Simulation summary

Compound  Symmetry  System  Functional  Remark  Result  experiment
tantalum(III) nitride (TaN)  I41md  (110) biaxial strain, ε = -1%  r2SCAN meta-GGA  -  unit-cell parameter a 2.894 Å; unit cell dimension c 10.14 Å; theoretical density 15.25 g/cc; mean nearest-neighbour distance 2.193 Å; shortest bond length from Ta to its first coordination sphere 2.193 Å; maximum distance from Ta to its first-shell neighbors 2.238 Å  unstrained TaN (hexagonal, P-62m): density = 14.36 g/cm³ (theoretical density)
β-cobalt monoaluminide  -  -  GGA-PBEsol  -  unit-cell parameter a 2.823 Å; theoretical density 6.345 g/cc; mean nearest-neighbour distance 2.444 Å  a = 2.857 Å (CsCl type), density = 6.14 g/cm³ (B2, from lattice parameters)
ZrGe2SiSe8  Imm2  pressurized to 4 GPa  r2SCAN meta-GGA  -  unit-cell parameter a 8.461 Å; cell parameter along the b axis 8.469 Å; unit cell dimension c 7.549 Å; theoretical density 5.503 g/cc; mean nearest-neighbour distance 2.475 Å; average Se-site bond length (3 nearest neighbors) 2.534 Å  -
Pt2Cu2InAl  P-6m2  -  GGA-PBE  -  unit-cell parameter a 4.332 Å; unit cell dimension c 5.539 Å; theoretical density 12.16 g/cc; mean nearest-neighbour distance 2.563 Å  -
ZrMo3Fe3Si6  Cmm2  pressurized to 10 GPa  GGA-PBE  not the ground state  unit-cell parameter a 5.021 Å; cell parameter along the b axis 8.867 Å; unit cell dimension c 8.007 Å; theoretical density 6.663 g/cc; mean nearest-neighbour distance 2.470 Å; shortest bond length from Fe to its first coordination sphere 2.422 Å  -
BaCo2Bi2O  P4/mmm  (001) biaxial strain, ε = -0.75%  GGA-PBE  -  unit-cell parameter a 3.806 Å; unit cell dimension c 9.329 Å; theoretical density 8.469 g/cc; mean nearest-neighbour distance 2.521 Å; shortest bond length from Co to its first coordination sphere 1.903 Å; maximum distance from Co to its first-shell neighbors 1.903 Å  -
Mg2PdZn  P4/mmm  -3% uniaxial strain along [110]  GGA-PBEsol  -  unit-cell parameter a 3.142 Å; unit cell dimension c 6.566 Å; theoretical density 5.647 g/cc; mean nearest-neighbour distance 2.720 Å; shortest bond length from Zn to its first coordination sphere 2.801 Å; maximum distance from Zn to its first-shell neighbors 3.283 Å  -
MnFe5  P2/m  (010) biaxial strain, ε = -0.5%  GGA-PBEsol  -  unit-cell parameter a 2.389 Å; cell parameter along the b axis 3.957 Å; unit cell dimension c 6.796 Å; theoretical density 8.638 g/cc; mean nearest-neighbour distance 2.387 Å; shortest bond length from Mn to its first coordination sphere 2.389 Å  -
BaSrNiBiO6  F-43m  -  GGA-PBEsol  -  unit-cell parameter a 8.077 Å; theoretical density 7.421 g/cc; mean nearest-neighbour distance 2.122 Å  -
Janus SnSSe  -  -  PBE+D3(BJ)  -  unit-cell parameter a 3.749 Å; unit cell dimension c 5.898 Å; theoretical density 5.315 g/cc; mean nearest-neighbour distance 2.640 Å  -
Cs4HFBr2  Cmmm  -  GGA-PBE  -  unit-cell parameter a 11.78 Å; cell parameter along the b axis 12.43 Å; unit cell dimension c 4.174 Å; theoretical density 3.868 g/cc; mean nearest-neighbour distance 3.173 Å; shortest bond length from Cs to its first coordination sphere 2.933 Å  -
HfTi3O8  C222  at 4 GPa  GGA-PBEsol  -  unit-cell parameter a 5.394 Å; cell parameter along the b axis 9.711 Å; unit cell dimension c 5.401 Å; theoretical density 5.283 g/cc; mean nearest-neighbour distance 1.930 Å; shortest bond length from O to its first coordination sphere 1.901 Å  -
WFe  Cmmm  under uniaxial strain of -1% in the [001] direction  GGA-PBEsol  -  unit-cell parameter a 3.147 Å; cell parameter along the b axis 4.185 Å; unit cell dimension c 4.039 Å; theoretical density 14.96 g/cc; mean nearest-neighbour distance 2.560 Å; shortest bond length from Fe to its first coordination sphere 2.560 Å  -
ordered Ga0.6Al0.4N  I-4m2  -  GGA-PBE  -  unit-cell parameter a 3.179 Å; unit cell dimension c 22.42 Å; theoretical density 4.884 g/cc; mean nearest-neighbour distance 1.938 Å; shortest bond length from Al to its first coordination sphere 1.912 Å; maximum distance from Al to its first-shell neighbors 1.919 Å  -
Li2TaNbO6  R3  +2.4% biaxial strain in the (0001) plane  r2SCAN meta-GGA  -  unit-cell parameter a 5.256 Å; unit cell dimension c 13.66 Å; theoretical density 5.849 g/cc; mean nearest-neighbour distance 1.947 Å; shortest bond length from O to its first coordination sphere 1.900 Å; maximum distance from O to its first-shell neighbors 2.290 Å  -
SrCaZrTiO6  I-4  -  GGA-PBE  -  unit-cell parameter a 5.609 Å; unit cell dimension c 8.120 Å; theoretical density 4.716 g/cc; mean nearest-neighbour distance 2.100 Å  -